formula & system & functional & remark & distance covered in the barrier-crossing hop [Å] & maximum net host-atom displacement Δr_max for the jump [Å] & single-hop migration barrier from the shallower site (coarser settings) [eV] & E_m of that single hop from its lower-energy site (coarser settings) [eV] \\
\hline
MgAl2O4 glass & one N2 molecule, at one cell's bottleneck, in a ring of 5 Al, 1 Mg and 6 O atoms, centred 1.71 Å from the nearest atom of the undisturbed glass, closest contact N to O 2.21 Å & r2SCAN+rVV10 & a learned potential made the glass; bonds of the glass change; the gas is partly an ion, which semilocal DFT favours; a lower path may be missing & 1.8 & 1.4 & 0.48 & 0.68 \\
amorphous TiSi2O6 & one CO molecule, at one cell's bottleneck, in a ring of 3 Ti, 3 Si and 6 O atoms, centred 2.06 Å from the nearest atom of the undisturbed glass, closest contact C to O 2.52 Å & r2SCAN+rVV10 & a learned potential made the glass & 7.2 & 0.3 & 0.95 & 1.23 \\
Si22C22O33H66 model of organosilicate glass (SiCOH) with a methyl-to-silicon ratio of 1 & one Cl2 molecule, bottleneck of one cell, d(center–nearest atom) = 1.33 Å in the unperturbed host, guest–host d_min = 2.53 Å for Cl···H & r2SCAN+rVV10 & the glass is a bond-switching model; for the intact gas, which may also react with the glass; a lower path may be missing & 3.8 & 3.6 & 0.18 & 0.81 \\
Zr2Al2O7 glass & one Kr atom, bottleneck of one cell, d(center–nearest atom) = 0.89 Å in the unperturbed host, guest–host d_min = 2.59 Å for Kr···O & r2SCAN+rVV10 & a learned potential made the glass; bonds of the glass change; the gas only turns or shifts at the saddle; a lower path may be missing & 0.2 & 2.0 & 0.65 & 1.51 \\